Computed values

| Formula | Symmetry | Method | Lattice constant a [Å] | Lattice constant b [Å] | Lattice constant c [Å] | Density [g/cm³] | Mean distance to the nearest neighbour [Å] | Mean distance from Zn to its 4 nearest neighbours [Å] | experimental value |
|---|---|---|---|---|---|---|---|---|---|
| monoclinic CZTS (Cu2ZnSnS4) | C2 | DFT-HSE06 | 7.711 | 10.87 | 5.452 | 4.516 | 2.345 | 2.352 | Cu2ZnSnS4 (tetragonal): density = 4.55 g/cm³ (calculated from X-ray cell) |